DFT results

Within r²SCAN+rVV10, C6N6O3 [#4] ((001) biaxial strain, ε = +2.25%) (remark: doubtful) is found to have a hole mass (harmonic mean over directions) of 4.457 m_e. Within r2SCAN, C28H14O6 [#14] (at a pressure of 4 GPa) is found to have a hole mass (harmonic mean over directions) of 1.797 m_e. Within r2SCAN, Sr2TeSeV4O16 [C2/m] (remark: doubtful) is found to have a hole mass (harmonic mean over directions) of 2.513 m_e. C6H5ClN2 [P-1] was studied in rVV10 (remark: doubtful), where its hole mass (harmonic mean over directions) equals 3.775 m_e. Within optB88-vdW, Mg2Al2Te5 [#164] is found to have a hole mass (harmonic mean over directions) of 0.575 m_e. YLuH2O2S2 [Pm] was studied in SCAN, where its hole mass (harmonic mean over directions) equals 1.001 m_e and its median energy of the optical transitions equals 7.260 eV. CuAg3Hg2Si2S8 [#1] (at a pressure of 1 GPa) was studied in PBEsol, where its hole mass (harmonic mean over directions) equals 0.502 m_e. CuCdAlS3 [Cm] was studied in r2SCAN (remark: doubtful), where its hole mass (harmonic mean over directions) equals 1.084 m_e. Within PBEsol, SbInF6 [#148] ((0001) biaxial strain, ε = -0.75%) (remark: doubtful) is found to have a hole mass (harmonic mean over directions) of 1.484 m_e. ordered Sn0.25Ge0.125Si0.625 [#35] was studied in r2SCAN, where its hole mass (harmonic mean over directions) equals 0.160 m_e. alpha-O (at a pressure of 4.5 GPa) was studied in HISS (remark: doubtful), where its hole mass (harmonic mean over directions) equals 3.116 m_e. TlMgSbBr6 [#149] was studied in r2SCAN, where its hole mass (harmonic mean over directions) equals 1.787 m_e. Al2GaPAs2 [#44] (sheared by +2.25% between the [100] and [001] axes) was studied in r²SCAN+D4, where its hole mass (harmonic mean over directions) equals 0.273 m_e, its energy relative to the unstrained cell equals 2.150 meV/atom and its shear stress equals 1.407 GPa. Within r²SCAN+rVV10, WPbO4 [P213] (on the lattice of WSnO4) is found to have a hole mass (harmonic mean over directions) of 4.297 m_e. Within LMBJ, KLiCdS2 [#12] (remark: doubtful) is found to have a hole mass (harmonic mean over directions) of 1.198 m_e. ordered Cd0.75Hg0.25Se [#25] was studied in mBJ, where its hole mass (harmonic mean over directions) equals 0.359 m_e. Rb2CsNbO4 [#121] (sheared by +4.5% between the [001] and [100] axes) was studied in PBEsol (remark: doubtful), where its hole mass (harmonic mean over directions) equals 2.914 m_e. Within HSE06, rhombohedral KNbO3 (sheared by +0.75% between the [11-20] and [1-100] axes) (remark: doubtful) is found to have a hole mass (harmonic mean over directions) of 1.605 m_e. Within PBEsol, a 2D sheet of InBr3 (remark: doubtful) is found to have a hole mass (harmonic mean over directions) of 0.932 m_e. LaPtSbO6 [#149] was studied in r2SCAN (remark: doubtful), where its hole mass (harmonic mean over directions) equals 2.232 m_e. Na4Ga4As3P [#1] was studied in r2SCAN, where its hole mass (harmonic mean over directions) equals 0.534 m_e. C6H4F4Br2N2 [#2] was studied in LDA (remark: doubtful), where its hole mass (harmonic mean over directions) equals 2.076 m_e. A 2D sheet of SnS2 (ε_biax = -2.4% in plane) was studied in GLLB-SC, where its hole mass (harmonic mean over directions) equals 0.473 m_e. RaAs2O6 [#162] (+2.4% [1-100] uniaxial strain, lateral dimensions fixed) was studied in r2SCAN (remark: doubtful), where its hole mass (harmonic mean over directions) equals 2.432 m_e.